First-principles data

Crystal	Space group	Method	Reflectance at 450 nm [%]	Reflectance at 550 nm [%]	Reflectance at 633 nm [%]	Reflectance at 650 nm [%]
Ti6O2N	P-31m	r2SCAN	51	50	53	53
SrMg4	I4/m	r2SCAN	77	80	81	81
LaAl4	I4/mmm	r2SCAN	63	58	60	59
6H-BaRuO3	P63/mmc	r2SCAN	18	16	10	10
Mg4BiSbN	Cmcm	r2SCAN	35	28	21	20
Sr2Ag9Zn6	P6/mmm	r2SCAN	62	72	73	72
NiRuCuGe	F-43m	r2SCAN	43	48	52	54
Ca3ScIn4	P4/mmm	r2SCAN	55	59	59	59
FeB4	Pnnm	r2SCAN	43	37	30	29
Au9Sn	C2/m	r2SCAN	56	67	80	81
Ca2Ni2Sn3	C2/m	r2SCAN	43	52	52	51
Y2ScZn3	P4/mmm	r2SCAN	48	49	48	48